Cr on Mo's site beside O on S's site in free-standing monolayer 2H-MoS2 by rev-vdW-DF2 => equilibrium charge state at midgap 0.00 e